Calculated properties

With r2SCAN, we obtain for Ge2Ir3Sc3Si (space group P-62m, hexagonal) an imaginary part of the interband dielectric function at 0.5 eV of 20, an imaginary part of the interband dielectric function at 0.75 eV of 13, an imaginary part of the interband dielectric function at 1 eV of 19, an imaginary part of the interband dielectric function at 1.25 eV of 15, an imaginary part of the interband dielectric function at 1.5 eV of 16 and an imaginary part of the interband dielectric function at 2 eV of 16.
Calculations on Y2Rh2Al (space group C2/c) with r2SCAN yield an imaginary part of the interband dielectric function at 0.5 eV of 78, an imaginary part of the interband dielectric function at 0.75 eV of 49, an imaginary part of the interband dielectric function at 1 eV of 40, an imaginary part of the interband dielectric function at 1.25 eV of 30, an imaginary part of the interband dielectric function at 1.5 eV of 21 and an imaginary part of the interband dielectric function at 2 eV of 17.
With r2SCAN, we obtain for InZn12 (space group I4/mmm, tetragonal) an imaginary part of the interband dielectric function at 3 eV of 7.1 and an imaginary part of the interband dielectric function at 5 eV of 1.6.
Calculations on CuSe2 (space group P63/mmc) with r2SCAN yield an imaginary part of the interband dielectric function at 0.5 eV of 35, an imaginary part of the interband dielectric function at 0.75 eV of 17, an imaginary part of the interband dielectric function at 1 eV of 11, an imaginary part of the interband dielectric function at 1.25 eV of 9.1, an imaginary part of the interband dielectric function at 1.5 eV of 11 and an imaginary part of the interband dielectric function at 2 eV of 17.
Calculations on Pt2TaAl (space group P4/mmm) with r2SCAN yield an imaginary part of the interband dielectric function at 3 eV of 12 and an imaginary part of the interband dielectric function at 5 eV of 10.
With r2SCAN, we obtain for Ir4RhTa5 (space group P4/mmm, tetragonal) an imaginary part of the interband dielectric function at 3 eV of 26 and an imaginary part of the interband dielectric function at 5 eV of 14.
Calculations on CaIn8 (space group I4/mmm) with r2SCAN yield an imaginary part of the interband dielectric function at 3 eV of 5.6 and an imaginary part of the interband dielectric function at 5 eV of 1.6.
Calculations on YPdAl (space group Pbcm) with r2SCAN yield an imaginary part of the interband dielectric function at 3 eV of 8.5 and an imaginary part of the interband dielectric function at 5 eV of 7.4.
Calculations on Au2Ba3Zn2 (space group Immm, orthorhombic) with r2SCAN yield an imaginary part of the interband dielectric function at 0.5 eV of 67, an imaginary part of the interband dielectric function at 0.75 eV of 35, an imaginary part of the interband dielectric function at 1 eV of 29, an imaginary part of the interband dielectric function at 1.25 eV of 28, an imaginary part of the interband dielectric function at 1.5 eV of 23 and an imaginary part of the interband dielectric function at 2 eV of 11.
With r2SCAN, we obtain for Sr2Pd2In (space group C2/c) an imaginary part of the interband dielectric function at 3 eV of 6.3 and an imaginary part of the interband dielectric function at 5 eV of 3.9.
With r2SCAN, we obtain for ordered Ba0.5Ca0.5LaIn2 (space group R-3m, rhombohedral) an imaginary part of the interband dielectric function at 3 eV of 6.5 and an imaginary part of the interband dielectric function at 5 eV of 5.4.
Calculations on Ag4F12K3 (space group Im-3, cubic) with r2SCAN yield an imaginary part of the interband dielectric function at 0.5 eV of 7.8, an imaginary part of the interband dielectric function at 0.75 eV of 9.0, an imaginary part of the interband dielectric function at 1 eV of 6.8, an imaginary part of the interband dielectric function at 1.25 eV of 4.2, an imaginary part of the interband dielectric function at 1.5 eV of 2.4 and an imaginary part of the interband dielectric function at 2 eV of 0.58.
Calculations on Ir3NiSi2 (space group P-4m2, tetragonal) with r2SCAN yield an imaginary part of the interband dielectric function at 3 eV of 8.9 and an imaginary part of the interband dielectric function at 5 eV of 8.3.
With r2SCAN, we obtain for CoFeN2 (space group R3m, rhombohedral) an imaginary part of the interband dielectric function at 0.5 eV of 48, an imaginary part of the interband dielectric function at 0.75 eV of 31, an imaginary part of the interband dielectric function at 1 eV of 38, an imaginary part of the interband dielectric function at 1.25 eV of 26, an imaginary part of the interband dielectric function at 1.5 eV of 25 and an imaginary part of the interband dielectric function at 2 eV of 21.
With r2SCAN, we obtain for BaIn4MgPd2 (space group Amm2, orthorhombic) an imaginary part of the interband dielectric function at 0.5 eV of 47, an imaginary part of the interband dielectric function at 0.75 eV of 50, an imaginary part of the interband dielectric function at 1 eV of 44, an imaginary part of the interband dielectric function at 1.25 eV of 37, an imaginary part of the interband dielectric function at 1.5 eV of 29 and an imaginary part of the interband dielectric function at 2 eV of 19.
Calculations on Ge2IrMg4Rh (space group P-6m2, hexagonal) with r2SCAN yield an imaginary part of the interband dielectric function at 0.5 eV of 3.0, an imaginary part of the interband dielectric function at 0.75 eV of 16, an imaginary part of the interband dielectric function at 1 eV of 18, an imaginary part of the interband dielectric function at 1.25 eV of 16, an imaginary part of the interband dielectric function at 1.5 eV of 13 and an imaginary part of the interband dielectric function at 2 eV of 15.